First-principles data

Formula; Symmetry; Case; Functional; Smallest-magnitude principal value of the ¹³C hyperfine tensor [MHz]; ¹³C hyperfine tensor eigenvalue with the second-largest absolute value [MHz]; ¹³C hyperfine tensor eigenvalue with the largest absolute value [MHz]; Core-polarization correction to the ¹³C Fermi-contact hyperfine coupling [MHz]
C; Fd-3m; Cr(C), charge 0, spin 1, about Td symmetry, nucleus: C with 4 C at 1.52 to 1.55 Å, 3.92 Å from the atom with the most spin, mean of 12 alike; hybrid DFT (HSE06); -0.24; -0.86; -1.00; 0.12